Within r2SCAN, CoRu7 (P-6m2) (at 300 K) (remark: metallic, and in good metals electrons carry most of the heat; the lattice part leaves out scattering by electrons, so may be too high) is found to have a lattice thermal conductivity (a) of 17 W/(m K), a lattice thermal conductivity (b) of 17 W/(m K) and a lattice thermal conductivity (c) of 25 W/(m K).

Within r2SCAN, trigonal SbB<sub>2</sub>O<sub>4</sub>F (P3<sub>2</sub>) is found to have a mean on site force constant (Sb) of 230 N/m, a mean on site force constant (B) of 508 N/m, a mean on site force constant (O) of 363 N/m and a mean on site force constant (F) of 208 N/m.

monoclinic Cu<sub>2</sub>HgSnTeSe<sub>3</sub> (Cm) was studied in r2SCAN+rVV10, where its energy of formation equals -0.27 eV per atom.

Conduction electrons in orthorhombic AgInHfS<sub>4</sub> (Imma) was studied in HSE06+SOC, where its Seebeck coefficient at 300 K (doping 1e+18 per cm³) equals -366 μV/K, its Seebeck coefficient at 300 K (doping 1e+19 per cm³) equals -180 μV/K and its Seebeck coefficient at 300 K (doping 1e+20 per cm³) equals -56 μV/K.

Within r2SCAN+rVV10, RbNaS (P4/nmm) (remark: without LO-TO splitting) is found to have a top optical phonon of 234 cm⁻¹.

Within r2SCAN, monoclinic Na<sub>2</sub>Gd<sub>2</sub>MgSi<sub>4</sub>O<sub>12</sub>F<sub>2</sub> (P2<sub>1</sub>/c) is found to have a rms displacement along one axis at 298 K (Na) of 0.140 Å, a rms displacement along one axis at 298 K (Gd) of 0.069 Å, a rms displacement along one axis at 298 K (Mg) of 0.076 Å, a rms displacement along one axis at 298 K (Si) of 0.067 Å, a rms displacement along one axis at 298 K (O) of 0.089 Å and a rms displacement along one axis at 298 K (F) of 0.088 Å.

Within r2SCAN+SOC, hole carriers in alpha-Na<sub>2</sub>PtO<sub>3</sub> is found to have a Seebeck coefficient at 600 K (doping 1e+18 per cm³) of 801 μV/K, a Seebeck coefficient at 600 K (doping 1e+19 per cm³) of 602 μV/K, a Seebeck coefficient at 600 K (doping 1e+20 per cm³) of 404 μV/K and a Seebeck coefficient at 600 K (doping 1e+21 per cm³) of 206 μV/K.

Within r2SCAN+rVV10, MgZrSe3 (P21/m) (at 300 K) is found to have a lattice thermal conductivity (a) of 1.6 W/(m K), a lattice thermal conductivity (b) of 3.4 W/(m K) and a lattice thermal conductivity (c) of 2.3 W/(m K).

Within HSE06, monoclinic AgPO<sub>4</sub> (C2/c) is found to have an electronic permittivity of 4.46, a refractive index of 2.11, a birefringence of 0.333, a reflectance below the gap of 0.128 and an electronic polarisability of 10.5 Å³ per formula unit.

Within r2SCAN, orthorhombic Sr2Ge (Pnma) is found to have a mean longitudinal polar phonon of 17 meV.

orthorhombic Cu<sub>2</sub>SiSeS<sub>2</sub> (Imm2) was studied in HSE06+SOC, where its undoped carriers of each sign (600 K) equals 5.8e+14 per cm³ and its undoped carriers of each sign (900 K) equals 6.3e+16 per cm³.

CuAu-type CuInSe<sub>2</sub> was studied in r2SCAN+rVV10 (remark: may be too low, without LO-TO splitting), where its highest phonon frequency equals 236 cm-1.

tetragonal ZnV<sub>2</sub>O<sub>4</sub> (I4<sub>1</sub>/a) was studied in HSE06, where its electronic permittivity equals 4.55, its refractive index equals 2.13, its birefringence equals 0.057, its reflectance below the gap equals 0.131 and its electronic polarisability equals 9.62 Å³ per formula unit.

Within r2SCAN+SOC, hole carriers in rhombohedral Sr<sub>2</sub>NBr (R-3m) (remark: The holes are so heavy that they may hop rather than move in bands, which the calculation assumes) is found to have a Seebeck coefficient at 900 K (doping 1e+18 per cm³) of 956 μV/K, a Seebeck coefficient at 900 K (doping 1e+19 per cm³) of 758 μV/K, a Seebeck coefficient at 900 K (doping 1e+20 per cm³) of 559 μV/K and a Seebeck coefficient at 900 K (doping 1e+21 per cm³) of 360 μV/K.

Within r2SCAN+rVV10, tetragonal MgGa<sub>2</sub>Se<sub>4</sub> (I-4) (600 K) is found to have a lattice thermal conductivity within one 100 nm grain (a) of 1.8 W/(m K), a lattice thermal conductivity within one 100 nm grain (b) of 1.8 W/(m K) and a lattice thermal conductivity within one 100 nm grain (c) of 2.7 W/(m K).

Within r2SCAN+rVV10, rhombohedral CdSnAsP (R3m) is found to have a volume of 26.8 Å³ per atom.

rhombohedral Rb<sub>2</sub>Sn<sub>2</sub>O<sub>3</sub> (R-3m) was studied in HSE06+SOC, where its undoped conductivity over relaxation time (900 K) equals 0.00010 ×10¹⁸ per Ω m s.

Within r2SCAN+rVV10, monoclinic Ba<sub>5</sub>CrN<sub>5</sub> (C2/m) is found to have a rms displacement at 298 K (Ba, a) of 0.096 Å, a rms displacement at 298 K (Ba, b) of 0.101 Å, a rms displacement at 298 K (Ba, c) of 0.105 Å, a rms displacement at 298 K (Cr, a) of 0.076 Å, a rms displacement at 298 K (Cr, b) of 0.075 Å and a rms displacement at 298 K (Cr, c) of 0.098 Å.

Within r2SCAN, hexagonal TaRu<sub>7</sub> (P-6m2) (300 K) is found to have a cubic forces at classical thermal displacements percent of harmonic of 13, a four phonon percent of heat carrying phonons scattering of 13 and a tunnelling percent of conductivity of 1.

Within r2SCAN, tetragonal BaSr<sub>2</sub>GaO<sub>4</sub>F (I4/mcm) is found to have a percent change of axes for 1 percent of volume (a) of 0.37 and a percent change of axes for 1 percent of volume (c) of 0.25.

Hole carriers in rhombohedral ordered Mg<sub>0.8</sub>Hg<sub>0.2</sub>S (R3m) was studied in r2SCAN+SOC, where its Seebeck coefficient at 300 K (doping 1e+18 per cm³) equals 565 μV/K, its Seebeck coefficient at 300 K (doping 1e+19 per cm³) equals 367 μV/K, its Seebeck coefficient at 300 K (doping 1e+20 per cm³) equals 171 μV/K and its Seebeck coefficient at 300 K (doping 1e+21 per cm³) equals 25 μV/K.

monoclinic CuCdGaS<sub>3</sub> (Cm) was studied in HSE06, where its electronic permittivity equals 6.08, its refractive index equals 2.47, its birefringence equals 0.054, its reflectance below the gap equals 0.179 and its electronic polarisability equals 18.6 Å³ per formula unit.

Hole carriers in orthorhombic TaCoGe (Pnma) was studied in r2SCAN+SOC (remark: The undoped crystal's own electrons and holes change the coefficient by 10 μV/K or more up to 10²¹ per cm³ at 300 K, up to 10²¹ at 600 K and up to 10²¹ at 900 K, and the second set's often at heavier doping and lower temperature too. Those values, of which some even have their sign reversed, hang on the overlap, and on giving electrons and holes the same relaxation time. HSE06 gives these bands no gap), where its Seebeck coefficient at 900 K (doping 1e+18 per cm³) equals -13 μV/K, its Seebeck coefficient at 900 K (doping 1e+19 per cm³) equals -13 μV/K, its Seebeck coefficient at 900 K (doping 1e+20 per cm³) equals -11 μV/K and its Seebeck coefficient at 900 K (doping 1e+21 per cm³) equals 9 μV/K.

NaScGe₂O₆ pyroxene was studied in r2SCAN, where its strongest infrared line equals 725 cm-1, its strongest infrared line's intensity equals 1263 km/mol, its total infrared intensity equals 7142 km/mol and its highest polar longitudinal frequency equals 936 cm-1.